An O atom (in C9H24HfN3O3; bonded to H and O; donating an H bond to O) of the adsorbed product of the step O-Hf(NEtMe)3* + O3 → O-Hf(NEtMe)2(NMeCHMe-OOOH)* (earlier: Hf(NEtMe)4 binds at O-H and loses NEtMe as HNEtMe) on hydroxyl-covered monoclinic HfO₂(1̄11) with OH densities of 2.3 nm⁻² (terminal) and 2.3 nm⁻² (bridging) (coverage 0.76 per nm²) was studied in PBEsol ΔSCF on r2SCAN+rVV10 geometries (remark: its lab check passed, but had no case like this; the product may have lower forms; less sure, as electrons probably drifted into a level that the hole pulls down), where its binding energy Eb of the oxygen 1s level with respect to the vacuum level of the surface without adsorbates (calibrated to one measured line) equals 538.93 eV and its XPS chemical shift of O 1s from the substrate component equals 3.58 eV.
gaseous Se(OEt)2 was studied in PBE0-D3(BJ), where its central-atom-to-ligand Se-O distance equals 1.777 Å, its intrinsic atomic orbital charge on the central Se equals 0.66 e and its q_Bader(Se), central atom equals 0.97 e.
An In atom (neighbours O at 2.09, 2.13, 2.16, 2.17 and 2.29 Å; nearest metal Zn at 3.00 Å; 2.59 Å from the defect) at an O vacancy (charge +1; the missing O was bonded to 1 In and 3 Zn; nearest metals Zn at 1.8 Å, Zn at 2.0 Å, Zn at 2.4 Å, In at 2.6 Å and Zn at 3.1 Å) in In-Zn-O in the amorphous phase (In:Zn at. ratio 1:3) was studied in LAK on r2SCAN geometries (remark: a learned potential made the glass; it may ionize in a larger cell; this form is never the stable one in HSE06), where its s-like net spin within the atom's PAW radius equals 0.002 electrons, its atomic p spin population (PAW sphere) equals -0.001 electrons and its d contribution to the atomic spin moment inside the PAW sphere equals 0.002 electrons.
the aqueous cleavage of the Si-N bond of Si(OH)3-NHSiH3 (a cluster model of silicon nitride) by water (helped by acetic acid) (3 further explicit waters, etchant at 1 mol/L, associative path) was studied in LC-ωPBE-D3(BJ)/SMD//B3LYP-D4 (remark: this method missed its lab check; the change with temperature is unreliable; ωB97M-V's Si-N barriers are far below those from measured etch rates), where its base-10 logarithm of the per-bond Eyring rate in s⁻¹ at 80 °C and an etchant concentration of 1 mol L⁻¹ equals 4.1.
A free-standing wire, 0.75 nm across and running along [111], of Nb (No. 229) (7 atoms per repeat) was studied in r2SCAN (remark: magnetic here, unlike the bulk, perhaps spuriously), where its largest atomic moment, m_max equals 0.32 Bohr magnetons, its algebraically smallest magnetic moment on any atom (largest moment defined as positive) equals -0.05 Bohr magnetons and its Σμ_i over all atoms in the 7-atom cell equals 1.87 Bohr magnetons.
Within ωB97X-D3(BJ), gaseous HfBr(NMe2)2⁺ (singlet, cation of: bromobis(dimethylamido)hafnium) is found to have an E_ZPE of 4.519 eV.
An O atom (bonded to 2 In and 2 Zn; 2.69 Å from the defect) at an O vacancy holding one H (charge +1; as H on metal; the missing O was bonded to 2 In and 1 Zn; nearest metals In at 1.8 Å, Zn at 1.9 Å, In at 2.1 Å, In at 3.3 Å and Zn at 3.4 Å) in amorphous In-Ga-Zn oxide (In:Ga:Zn = 3:1:1) was studied in r2SCAN (remark: not checked against measurements; a learned potential made the glass; includes a lasting rearrangement of the glass; without the cell's charged background, about 0.2 eV higher per unit of positive charge; with the core hole its sign may differ), where its O 1s XPS binding energy shift (initial-state approximation) referenced to the mean of all O sites in the defect-free film equals 0.49 eV and its O 1s BE shift (initial state only, same atom, defective minus pristine) equals -0.04 eV.
hexagonal WC ((10-11) top surface, current in that plane and perpendicular to [-12-10], single crystal with fully diffuse surfaces) was studied in r2SCAN + a Boltzmann size-effect model (remark: not checked against measurements; its bulk resistivity comes from a calculation that missed its lab check), where its 295 K resistivity of a square nanowire, 5 nm × 5 nm cross-section equals 77.4 μΩ cm, its 295 K resistivity of a square nanowire, 10 nm × 10 nm cross-section equals 45.2 μΩ cm and its 295 K resistivity of a square nanowire, 20 nm × 20 nm cross-section equals 28.7 μΩ cm.
AuCl(PF₃)(g) dissociating to AuCl(g) and PF₃(g) was studied in B2GP-PLYP-D3(BJ)//ωB97X-D3(BJ) (remark: not checked against measurements), where its bond dissociation energy (BDE) at 0 K equals 2.46 eV.
aqueous-phase scission of the germanium–silicon bond in Ge(OH)₃-SiH₃ (a molecular model for SiGe) by HF (3 further explicit waters, etchant at 1 mol/L, associative path) was studied in LC-ωPBE-D3(BJ)/SMD//B3LYP-D4 (remark: this method missed its lab check; ωB97M-V's barriers for Ge and SiGe are far above those from measured etch rates), where its Δ‡G at 25 °C (greatest increase from the reactants or any preceding local minimum) equals 182.0 kJ mol⁻¹ and its base-10 logarithm of the per-bond Eyring rate in s⁻¹ at 25 °C and an etchant concentration of 1 mol L⁻¹ equals -19.1.
SiH₂CH₃(ads) → CH₃(ads) + SiH₂(ads) on mixed-terminated (Ni/Si) NiSi(111) was studied in optB88-vdW//rev-vdW-DF2 (remark: the same calculation in rev-vdW-DF2 missed its lab check), where its activation energy from the adsorbed reactant equals 1.00 eV.
Within r2SCAN+rVV10, a T-phase (P42/nmc) ZrO₂ (112) film with 8 layers of metal ions and vacuum on both sides (indexed on a 3.6 × 3.6 × 5.2 Å cell, with 1 × (O replaced by 2 Cl) on each face per 37 Å² cell) (remark: not checked against measurements; it may have no barrier to the lower form; only metastable) is found to have a deviation of the cation interplanar spacing d_1,2 from its bulk value (planes indexed from the surface, averaged over the two film surfaces) of -10.9 %, a deviation of the cation interplanar spacing d_2,3 from its bulk value (planes indexed from the surface, averaged over the two film surfaces) of 6.8 %, a deviation of the cation interplanar spacing d_3,4 from its bulk value (planes indexed from the surface, averaged over the two film surfaces) of -1.9 % and a deviation of the cation interplanar spacing d_4,5 from its bulk value (planes indexed from the surface, averaged over the two film surfaces) of 1.7 %.
Within r2SCAN+rVV10, bis(cyclopentadienyl)dihydridomolybdenum adsorbed on a full inhibitor layer of aniline (bound by aniline → C6H6N* + ½ H2; 2.6 per nm²) on clean Mo(110) surface (1.54 nm² cell) (remark: not checked against measurements) is found to have an adsorption energy of the intact molecule, negative when bound of -0.77 eV.
Within HSE06, a Si dangling bond (backed by three Si, a model of the Pb1 centre) with N in place of the Si near the interface of SiO₂/Si(001) (0.7 Å into the Si from interface 2) (remark: one site in one model) is found to have a spin-only total magnetic moment of the supercell, charge state 0 of 0.00 Bohr magnetons, a length of the shortest bond formed by the N atom, with Si, charge state 0 of 1.786 Å and a partial charge of the nitrogen atom from intrinsic atomic orbitals, charge state 0 of -1.02 e.
Within optB88-vdW//r2SCAN+rVV10, the reaction AlEt3 → AlEt2* + Et* (AlEt3 = triethylaluminium) at a full inhibitor layer of (dimethylamino)trimethylsilane (bound by SiMe3(NMe2) → SiC5H14N* + ½ H2; 2.0 per nm²) on clean W(110) surface (1.48 nm² cell) (remark: not checked against measurements) is found to have a reaction energy before product desorption, relative to the separated reactants of -1.07 eV.
An In atom (neighbours O at 2.03, 2.04, 2.20, 2.22 and 2.30 Å; H at 2.19 Å; nearest metal Ga at 3.07 Å; 2.19 Å from the defect) at an O vacancy holding two H (charge +1; as two H on metals; the missing O was bonded to 1 In and 2 Ga; nearest metals Ga at 1.8 Å, In at 2.4 Å, In at 3.1 Å, Ga at 3.3 Å and Ga at 3.4 Å) in In-Ga-O in the amorphous phase (In:Ga at. ratio 1:2) was studied in r2SCAN (remark: a learned potential made the glass; this method's Ga and In couplings were 30 to 70% too small in two measured radicals; the isotropic part lacks core polarization; this form is never the stable one in HSE06), where its isotropic part of the ¹¹⁵In hyperfine tensor equals -93.0 MHz, its smallest-magnitude principal value of the ¹¹⁵In hyperfine tensor equals -79.0 MHz, its intermediate-magnitude principal value of the ¹¹⁵In hyperfine tensor equals -95.0 MHz and its strongest principal hyperfine coupling to the indium-115 nucleus equals -104 MHz.
Within transition-state theory on rev-vdW-DF2//r2SCAN+rVV10 (no better than guessing on published processes), the initial uptake of bis(cyclopentadienyl)ruthenium after the inhibitor trimethoxy(propyl)silane (100 Pa; a layer with a one-molecule gap in each cell wherever it stays) on bare TiN(100) versus amorphous SiO2 with 4.1 OH per nm² (precursor at 10 Pa) (remark: this method missed its lab check on sticking probabilities; first steps on ideal surfaces, not a film's selectivity; one patch of a glass that a learned potential made; the limits are for a further step that takes 1 s or no time; the slab has a lower form; this approach missed its lab check on selectivity; uptake on TiN(100) may be too high) is found to have a lower-bound log₁₀ uptake-rate ratio, TiN(100)/SiO₂, at 150 °C of 5.2, a lower-bound log₁₀ uptake-rate ratio, TiN(100)/SiO₂, at 250 °C of 3.4, a lower-bound log₁₀ uptake-rate ratio, TiN(100)/SiO₂, at 350 °C of 2.3, an upper end of the estimated range of log10 of the TiN(100)-to-SiO₂ uptake rate ratio at 150 °C of 10.3, an upper end of the estimated range of log10 of the TiN(100)-to-SiO₂ uptake rate ratio at 250 °C of 7.5 and an upper end of the estimated range of log10 of the TiN(100)-to-SiO₂ uptake rate ratio at 350 °C of 5.7.
a free-standing θ-Al₂O₃(100) slab (C2/m) with 6 cation layers (indexed on a 11.8 × 2.9 × 5.6 Å cell, 2×1 cell, with 2 H2O taken up on each face per 33 Å² cell) was studied in LDA on r2SCAN+rVV10 geometries (remark: not checked against measurements), where its E − E(bulk R3̄c corundum + free H₂O) at 0 K equals 96.1 meV per cation and its energy of the crystal that it was cut from relative to the bulk α (corundum, R-3c) phase equals 127.8 meV per cation.
Within transition-state theory on HSE06-D3(BJ)//r2SCAN+rVV10, the reaction OH* + tBuCOOH → O2CtBu* + H2O (tBuCOOH = pivalic acid) on SiOCH, modeled as methylated amorphous SiO₂ with 2.8 Si-CH₃ and 1.4 OH per nm² (1.45 nm² cell, gas at 10 Pa) (remark: r2SCAN+rVV10 missed its lab check on sticking probabilities; one patch of a glass that a learned potential made; the slab may have a lower form) is found to have a log10 of the site-normalized net reaction rate in s⁻¹ at 150 °C, with competing channels neglected of -4.1, a log10 of the site-normalized net reaction rate in s⁻¹ at 250 °C, with competing channels neglected of -3.6, a log10 of the site-normalized net reaction rate in s⁻¹ at 350 °C, with competing channels neglected of -3.2 and a log10 of the site-normalized net reaction rate in s⁻¹ at 450 °C, with competing channels neglected of -2.9.
(Zn, Si)-codoped w-GaN with Zn on 8.33% and Si on 8.33% of cation sites ((0001) film at +2% biaxial strain, one quasi-random Ga40Zn4Si4N48 cell) was studied in PBEsol (remark: not checked against measurements), where its longitudinal sound velocity v33^D equals 7.74 km s⁻¹.
Within scalar-relativistic r2SCAN, an isolated pair of neutral O and Bi atoms (lowest electronic state found) is found to have a HOMO energy at 0.5 Å of -4.07 eV, a HOMO energy at 0.6 Å of -3.43 eV, a HOMO energy at 0.7 Å of -2.23 eV, a HOMO energy at 0.8 Å of -2.70 eV, a HOMO energy at 0.9 Å of -2.85 eV and a HOMO energy at 1 Å of -4.09 eV.
Within optB88-vdW//rev-vdW-DF2, the Cl dissociation step SiCl₃N(C(CH₃)(NCH(CH₃)₂))(CH(CH₃)₂)(ad) → SiCl₂N(C(CH₃)(NCH(CH₃)₂))(CH(CH₃)₂)(ad) + Cl(ad) on the Co/Si-terminated CoSi(100) slab (remark: the same calculation in rev-vdW-DF2 missed its lab check) is found to have a TS energy vs. gas-phase reactant of -0.55 eV.
Within PBEsol ΔSCF on r2SCAN+rVV10 geometries, a C atom (in C2H5S; bonded to 3 H and C) of reacted EtSH (split into C2H5S (on Ga) and H (on O)) on bare β-Ga₂O₃ (010) surface (coverage 0.73 per nm²) (remark: its lab check passed, but had no case like this; the surface is metastable, as it has a lower form; other products may be lower) is found to have a binding energy Eb of the carbon 1s level with respect to the vacuum level of the surface without adsorbates (calibrated to one measured line) of 290.65 eV.
YNi₂Ge₂ (No. 139) (r2SCAN structure) was studied in PBEsol, where its Fermi velocity averaged over the Fermi surface equals 5.22 ×10⁵ m/s.
Within rev-vdW-DF2, Zn in place of one Ru atom 2.2 Å below the Ru/Si-terminated CsCl-type RuSi(110) surface (remark: this method missed its lab check on pure metals) is found to have a ΔE_sub (Zn from Zn(s), Ru to Ru(s)) of 2.04 eV and a ΔE_seg (this site minus the equivalent site at 4.2 Å depth) of -0.72 eV.
Within ωB97M-V//ωB97X-D3(BJ), the gas-phase dissociative electron attachment e⁻ + Si(NEtMe)(OMe)3 → Si(OMe)3 + NEtMe⁻ (remark: not checked against measurements) is found to have a thermochemical reaction threshold ΔE(0 K) of 3.87 eV.
near-interface V_O, a-Al₂O₃ on bixbyite In₂O₃(001) (1.2 Å into the amorphous Al2O3 from interface 1, total charge +1, reaction: H in the O vacancy → the vacancy + H on a nearby anion) was studied in r2SCAN (remark: one path at one site in one model; may include a change elsewhere in the stack; not checked against measurements), where its forward energy barrier equals 1.60 eV, its activation energy of the reverse reaction equals 0.48 eV and its energy difference between final and initial states, E_f − Ei equals 1.12 eV.
the Ni(CO)₄/AlH₃(N(CH₃)₃) thermal ALD process for NiAl on Al/Ni-terminated NiAl(110) (doses: 10 Pa for 2 s then 100 Pa for 10 s, with 5 s purges) was studied in a mean-field microkinetic model on r2SCAN+rVV10//rev-vdW-DF2 (worse than guessing on published processes) (remark: this model missed its lab check; growth from the precursor alone may be false; the model has no sink for the precursor's carbon, so any that stays limits growth; unlimited, CVD-like growth from an endless supply of gas, off the film's composition, with solid C favoured; the amount may depend on the film's assumed reach; the co-reactant alone keeps depositing its own metal; the precursor alone deposits more if its residues can form a compound), where its net growth per cycle (GPC) of Al at 300 °C equals 95000 atoms/nm² and its net growth per cycle (GPC) of Ni at 300 °C equals 2600 atoms/nm².
N on S's site in free-standing monolayer MoSSe (Janus 2H) was studied in rev-vdW-DF2 (remark: such values missed their lab check), where its E(+/0) - E_VBM equals -0.03 eV, its E_CBM - E(+/0) equals 1.64 eV, its (+1/0) charge transition level relative to the vacuum level equals -5.89 eV, its E(0/-) - E_VBM equals 0.87 eV, its E_CBM - E(0/-) equals 0.75 eV and its (0/-1) charge transition level relative to the vacuum level equals -4.99 eV.
The reaction SH* → S* + H* (decomposition of an adsorbed fragment; the group's H moves to a surface Si atom that is two bonds from its site, and its S atom bonds to a surface Si atom that is two bonds from its site) at the two atoms of one dimer (Si-SH and Si-H) on (001)-(2×1) surface of Si, clean away from the reaction site (2.36 nm² cell) was studied in rev-vdW-DF2//r2SCAN+rVV10 (remark: not checked against measurements; its electronic state is in doubt), where its ΔE_rxn equals -0.17 eV.
Within ωB97M-V/SMD//B3LYP-D4, the second transition state in the aqueous cleavage of the Si-N bond of Si(NHSiH3)(OSiH3)(OH)-NHSiH3 (a cluster model of silicon oxynitride) by OH⁻ (3 further explicit waters, etchant at 1 mol/L, associative path; at this point: H transfer) is found to have a Wiberg bond order (WBO) of the silicon–nitrogen bond to the leaving group of 0.48, an IAO charge on the central Si atom of 1.77 e and a q_IAO(leaving N) of -1.05 e.
Al(CH₃)₃(ads) → Al(CH₃)₂(ads) + CH₃(ads) on θ-CuAl₂(001) (Al-terminated, Cu precoverage 21.9 nm⁻²) (1.46 nm² cell) was studied in RPBE//rev-vdW-DF2 (remark: the layer has a lower arrangement that the search missed; the barrier may be too high, as the path starts above the reactants' lowest state; the surface itself rearranges; counts from the reactant's rearranged layer; the top may be too high, as its layer is in a higher form than the reactant's; the layer is metastable), where its TS energy vs. gas-phase reactant equals 0.36 eV and its transition-state energy relative to that on the clean surface, both referenced to the gas phase equals 0.28 eV.